First-principles data

formula	space group	case	theory	remark	result
lone Rh atom on free-standing graphene with a single C vacancy, strained by +2% biaxially	-	-	HSE06+rVV10 on r2SCAN+rVV10 geometries	the same calculation in r2SCAN+rVV10 missed its lab check	binding energy (at its deepest site, against the free atom, positive if bound) 8.53 eV; energy relative to the free atom (at the transition state for passing through) -5.57 eV; energy relative to an adatom on the pristine sheet (at its deepest site) -7.05 eV; energy relative to an adatom on the pristine sheet (at the transition state for passing through) -4.10 eV
Cu	Fm-3m, no. 225	Si_Cu–S_Cu defect pair, separated by 5.24 Å in a supercell with 108 lattice sites, nominal site-to-site distance 5.05 Å, 1 host atom adjacent to both	PBEsol on rescaled r2SCAN geometries	the same calculation in r2SCAN missed its lab check on indium's pairs in Cu and Ag	binding energy (positive if they attract) -0.017 eV
Ti adatom on porous free-standing graphene lacking one six-atom ring, the 6 dangling-bond edge atoms each capped by one F	-	-	RPBE on r2SCAN+rVV10 geometries	the same calculation in r2SCAN+rVV10 missed its lab check; a lower state that displaces an atom of the sheet isn't counted	binding energy (at its deepest site, against the free atom, positive if bound) 1.48 eV; energy relative to an adatom on the pristine sheet (at its deepest site) -0.36 eV
single Ti atom on free-standing monolayer 1H-MoSe2 with a single Mo vacancy	-	-	RPBE on r2SCAN+rVV10 geometries	the same calculation in r2SCAN+rVV10 missed its lab check	binding energy (at its deepest site, against the free atom, positive if bound) 10.66 eV; energy relative to an adatom on the pristine sheet (at its deepest site) -9.07 eV
one Sr atom on free-standing monolayer h-BN with a four-atom hole (one N and its three neighbours)	-	-	rev-vdW-DF2 on r2SCAN+rVV10 geometries	the same calculation in r2SCAN+rVV10 missed its lab check	binding energy (at its deepest site, against the free atom, positive if bound) 7.63 eV; energy relative to the free atom (at the transition state for passing through) -7.57 eV; energy relative to an adatom on the pristine sheet (at its deepest site) -7.40 eV; energy relative to an adatom on the pristine sheet (at the transition state for passing through) -7.34 eV
Al	Fm-3m	F-O pair (F off-centre on a vacant Al site and interstitial O), 108-site supercell, 2.66 Å apart, sharing 1 host neighbour, F beside 3 Al, O beside 4 Al	RPBE on rescaled r2SCAN geometries	not checked against measurements; takes r2SCAN's k-mesh correction, which is too large for this functional; may include binding to the vacancy beside F; the interaction reaches far, so further shells and periodic images may matter	binding energy (positive if they attract) 0.248 eV
single K atom on freestanding pristine monolayer 1T-TiS2	-	-	r2SCAN+rVV10	this method missed its lab check	binding energy (at its deepest site, against the free atom, positive if bound) 3.45 eV; energy relative to the free atom (at the transition state for passing through) 2.76 eV; energy relative to bulk K (at its deepest site) -2.53 eV; energy relative to bulk K (at the transition state for passing through) 3.68 eV
Ag adatom on a free-standing 1H-MoSe2 monolayer containing a single top-layer Se vacancy	-	-	HSE06+rVV10 on r2SCAN+rVV10 geometries	the same calculation in r2SCAN+rVV10 missed its lab check	binding energy (at its deepest site, against the free atom, positive if bound) 2.82 eV; energy relative to the free atom (at the transition state for passing through) 1.87 eV; energy relative to an adatom on the pristine sheet (at its deepest site) -2.08 eV; energy relative to an adatom on the pristine sheet (at the transition state for passing through) 2.61 eV